First-principles data

With Boltzmann equation in r2SCAN+rVV10, we obtain for orthorhombic Ga2Te5 (#36) a wave-like tunneling fraction of the lattice thermal conductivity at 300 K from the Boltzmann transport equation with r2SCAN of 2.76 %, a κ_L anisotropy (max/min) at 300 K from the r²SCAN phonon BTE of 8.78, a r2SCAN BTE phonon thermal conductivity κ_ph in the direction of poorest heat conduction at 300 K of 0.67 W/(m·K), a mean relative phonon linewidth at 300 K (BTE, r2SCAN) of 1.52 % and a mean κ_lat at T = 300 K obtained by solving the phonon Boltzmann equation with r2SCAN force constants of 2.63 W/(m·K).